DFT results

TiMnCo2Ir2Ga2 (space group P-4m2) by DFT (PBEsol) => intrinsic resistivity at 300 K 26 micro-ohm cm
SrMg6Zn6 (space group Immm) by DFT (r2SCAN) => intrinsic resistivity at 300 K 13 micro-ohm cm